Q: What does BLYP give for Au3Sr(11-20) in R-3m, No. 166 (11.7 Å thick layer)?
A: The near-Fermi-level density of states (DOS, window half-width ≈ 0.2 eV) is 0.330 states/eV per atom.

Q: What does DFT-HSE06 give for CaIrPtSi2(100) in P4/nmm, No. 129 (6.1 Å thick layer)?
A: The near-Fermi-level density of states (DOS, window half-width ≈ 0.2 eV) is 0.391 states/eV per atom.

Task: estimate the DFT-r2SCAN result for a (100)-cut slab of AuNi2Zn (roughly 8 angstroms thick, using the ordered phase's crystallographic axes) (remark: doubtful: the cells may be in different spin or electronic states, so their differences needn't come from the stated change).
Answer: near-Fermi-level density of states (DOS, window half-width ≈ 0.2 eV) 0.968 states/eV per atom

Task: estimate the HSEsol result for HfZrAuAg in P4mm.
Answer: near-Fermi-level density of states (DOS, window half-width ≈ 0.2 eV) 0.424 states/eV per atom and average Fermi velocity 5.423 10⁵ m/s

Q: What does HISS give for the (010) surface of NiSn2 in Pnma (8.0 Å film)?
A: The near-Fermi-level density of states (DOS, window half-width ≈ 0.2 eV) is 0.398 states/eV per atom.

Task: estimate the DFT-PBEsol result for AgGa5Mg4(101) in P4/mmm, No. 123 (11.9 Å thick layer).
Answer: near-Fermi-level density of states (DOS, window half-width ≈ 0.2 eV) 0.332 states/eV per atom

Task: estimate the r2SCAN+SOC result for AgCu8(0001) in R-3, No. 148 (18.8 Å thick layer).
Answer: near-Fermi-level density of states (DOS, window half-width ≈ 0.2 eV) 0.303 states/eV per atom

Task: estimate the AM05 result for a (100) film of LaTi2Ga4 (about 14 Å thick (on the ordered crystal's own axes), with In for the outermost Ga).
Answer: near-Fermi-level density of states (DOS, window half-width ≈ 0.2 eV) 1.074 states/eV per atom

Task: estimate the WC result for a (010) film of Sr4RhAg (about 14 Å thick (on the ordered crystal's own axes)).
Answer: near-Fermi-level density of states (DOS, window half-width ≈ 0.2 eV) 0.678 states/eV per atom

Task: estimate the DFT-HSE06 result for CrV4W3(110) in P4/mmm, No. 123 (10.7 Å thick layer).
Answer: near-Fermi-level density of states (DOS, window half-width ≈ 0.2 eV) 0.708 states/eV per atom

Q: What does vdW-DF-cx give for the (10-10) surface of Ca2VIr3 in P63/mmc (9.5 Å film)?
A: The near-Fermi-level density of states (DOS, window half-width ≈ 0.2 eV) is 0.638 states/eV per atom.

Q: What does DFT-HSE06 give for the (100) surface of Ba2RhPdGa in P4/nmm (8.9 Å film)?
A: The near-Fermi-level density of states (DOS, window half-width ≈ 0.2 eV) is 0.403 states/eV per atom.

Task: estimate the DFT-HSE06 result for MoRu2Ni in Imm2.
Answer: near-Fermi-level density of states (DOS, window half-width ≈ 0.2 eV) 0.892 states/eV per atom and average Fermi velocity 4.187 10⁵ m/s

Task: estimate the BLYP result for LaNNi2Sb(100) in Cmcm, No. 63 (5.6 Å thick layer).
Answer: near-Fermi-level density of states (DOS, window half-width ≈ 0.2 eV) 1.107 states/eV per atom

Q: What does r2SCAN+D3(BJ) give for HfTe6Ti2 in P-31m, No. 162?
A: The near-Fermi-level density of states (DOS, window half-width ≈ 0.2 eV) is 0.399 states/eV per atom.

Q: What does MS0 give for BLaNRh(001) in P4/nmm, No. 129 (7.5 Å thick layer)?
A: The near-Fermi-level density of states (DOS, window half-width ≈ 0.2 eV) is 0.288 states/eV per atom.

Q: What does r2SCAN+rVV10 give for FeIr2Ti3(110) in P4/mmm, No. 123 (6.2 Å thick layer)?
A: The near-Fermi-level density of states (DOS, window half-width ≈ 0.2 eV) is 0.699 states/eV per atom, the spin polarisation in the vicinity of the Fermi level is -28.37 % and the largest atomic spin magnetic moment is 2.955 μB.

Task: estimate the DFT-PBEsol result for TaIr2Ga in I4/mmm.
Answer: near-Fermi-level density of states (DOS, window half-width ≈ 0.2 eV) 0.275 states/eV per atom, average Fermi velocity 4.051 10⁵ m/s, Voigt–Reuss–Hill shear modulus 88.78 GPa, aggregate Young's modulus Y (VRH) 241.0 GPa, second-order elastic constant C11 345.9 GPa and second-order elastic constant C12 269.4 GPa

Q: What does BEEF-vdW give for MgPdY(001) in Pnma, No. 62 (17.1 Å thick layer)?
A: The near-Fermi-level density of states (DOS, window half-width ≈ 0.2 eV) is 0.767 states/eV per atom.

Q: What does DFT-PBEsol give for the (11-20) surface of Ti3VAl2N2 in P3m1 (5.9 Å film)?
A: The near-Fermi-level density of states (DOS, window half-width ≈ 0.2 eV) is 0.726 states/eV per atom.

Task: estimate the DFT-r2SCAN result for AlMnPt(11-20) in P63/mmc, No. 194 (6.4 Å thick layer).
Answer: near-Fermi-level density of states (DOS, window half-width ≈ 0.2 eV) 0.492 states/eV per atom, spin polarisation in the vicinity of the Fermi level -29.89 % and largest atomic spin magnetic moment 4.016 μB

Q: What does DFT-PBEsol give for Pt2SnU(11-20) in P63/mmc, No. 194 (4.1 Å thick layer)?
A: The near-Fermi-level density of states (DOS, window half-width ≈ 0.2 eV) is 2.385 states/eV per atom, the spin polarisation in the vicinity of the Fermi level is 56.04 % and the largest atomic spin magnetic moment is 1.796 μB.

Task: estimate the DFT-HSE06 result for BaRh2Zn in R-3m, No. 166.
Answer: near-Fermi-level density of states (DOS, window half-width ≈ 0.2 eV) 0.327 states/eV per atom and average Fermi velocity 5.142 10⁵ m/s

Task: estimate the DFT-PBEsol result for the (001) surface of TiZnBi in I4/mmm (13.7 Å film).
Answer: near-Fermi-level density of states (DOS, window half-width ≈ 0.2 eV) 0.644 states/eV per atom

Q: What does DFT-r2SCAN give for CuS2Sr in Cmcm, No. 63?
A: The near-Fermi-level density of states (DOS, window half-width ≈ 0.2 eV) is 0.143 states/eV per atom.

Task: estimate the vdW-DF-cx result for AuPt2 in I4/mmm, No. 139.
Answer: near-Fermi-level density of states (DOS, window half-width ≈ 0.2 eV) 1.303 states/eV per atom and average Fermi velocity 3.490 10⁵ m/s

Q: What does r2SCAN+SOC give for the (100) surface of TiVW in P4/nmm (6.2 Å film)?
A: The near-Fermi-level density of states (DOS, window half-width ≈ 0.2 eV) is 1.171 states/eV per atom.

Q: What does TASK give for CrHf2In(110) in P4/mmm, No. 123 (6.9 Å thick layer)?
A: The near-Fermi-level density of states (DOS, window half-width ≈ 0.2 eV) is 0.553 states/eV per atom, the spin polarisation in the vicinity of the Fermi level is -30.40 % and the largest atomic spin magnetic moment is 3.622 μB.

Task: estimate the DFT-PBEsol result for Ru3RhAl4 in P4/mmm.
Answer: near-Fermi-level density of states (DOS, window half-width ≈ 0.2 eV) 0.608 states/eV per atom, Voigt–Reuss–Hill shear modulus 115.3 GPa, aggregate Young's modulus Y (VRH) 294.2 GPa, second-order elastic constant C11 342.1 GPa, second-order elastic constant C12 160.2 GPa and second-order elastic constant C13 151.9 GPa

Q: What does DFT (LDA) give for BaMg in P4/mmm?
A: The near-Fermi-level density of states (DOS, window half-width ≈ 0.2 eV) is 0.775 states/eV per atom and the average Fermi velocity is 5.459 10⁵ m/s.

Q: What does r2SCAN+rVV10 give for Au3CuHf2(110) in P4mm, No. 99 (7.4 Å thick layer)?
A: The near-Fermi-level density of states (DOS, window half-width ≈ 0.2 eV) is 0.458 states/eV per atom.

Q: What does DFT-r2SCAN give for Cr8N(100) in P42/mnm, No. 136 (16.5 Å thick layer)?
A: The near-Fermi-level density of states (DOS, window half-width ≈ 0.2 eV) is 0.862 states/eV per atom.